First-principles data

With PBEsol on r2SCAN geometries, we obtain for an O vacancy (1.9 Å into the monoclinic HfO2(001) from the electrode's outer plane; nearest its centre are N at 0.8 Å, Hf at 1.5 Å and Ta at 2.1 Å) in a stack of monoclinic HfO2(001) between TaN(001) electrodes (remark: atoms' shifts narrowly missed their lab check; one small model of the interface; the stack has a lower, rebuilt form; atoms move off their sites) an initial-state Ta 4f binding-energy shift caused by the defect (one atom 3.2 Å from the defect's centre) of -0.05 eV, an initial-state N 1s binding-energy shift caused by the defect (one atom 3.3 Å from the defect's centre) of -0.42 eV, an initial-state O 1s binding-energy shift caused by the defect (one atom 3.4 Å from the defect's centre) of -0.14 eV, an initial-state Hf 4f binding-energy shift caused by the defect (one atom 3.7 Å from the defect's centre) of -0.08 eV and an initial-state O 1s binding-energy shift caused by the defect (one atom 3.7 Å from the defect's centre) of 0.03 eV.